Computed values

| formula | symmetry | system | functional | remark | result | experiment |
|---|---|---|---|---|---|---|
| ScTaGe4 | F222 | (110) surface, 6.6 Å film | MACE-MPA-0 (machine-learned potential) | - | γ$_{surf}$ 1.29 J/m2 | - |
| Co$_{4}$HfZrSi$_{2}$Ge$_{2}$ | Amm2, No. 38 | - | r²SCAN | doubtful: it includes the strain energy of another functional's geometry | mixing energy relative to Co$_{4}$HfZrSi$_{4}$ and Co$_{4}$HfZrGe$_{4}$ in the Cmmm structure 1.099 meV atom⁻¹ | - |
| MgZn2-type BaMg$_{2}$ | - | (10-10) face, 11.2 Å film | LDA | - | γ$_{surf}$ 0.56 J/m2 | - |
| RuIr | P4/mmm, No. 123 | (110) face, 3.8 Å film | PBEsol | - | average nearest-neighbor distance 2.538 Å; separation of the film's two opposite outermost atomic planes 1.693 Å; shortest interatomic distance 2.534 Å | - |
| WMo | Cmmm, No. 65 | (100) face, 9.4 Å film | PBEsol | - | electronic DOS in a window of about ±0.2 eV centered on the Fermi energy 1.012 states/eV per atom | - |
| SnBiSbSe$_{4}$ | - | sheet | PBEsol | - | cell length a 4.068 Å; average nearest-neighbor distance 2.829 Å; thickness between the outermost atoms 10.63 Å; avg. distance from Sn to its 3 NNs 2.753 Å | - |
| 2H-SnS2 | P-3m1 | sheet, 4 layers | HSE06@PBE | - | calculated minimum direct band gap 2.496 eV | bulk SnS2 (CdI2 type, P-3m1): smallest direct gap = 2.88 eV (single crystal, forbidden direct transitions, optical absorption) |
| AgAl$_{6}$ | R-3, No. 148 | point defect Mg$_{Ag}$, 1 in 4 | PBE | - | electronic DOS in a window of about ±0.4 eV centered on the Fermi energy 0.379 states/eV per atom | - |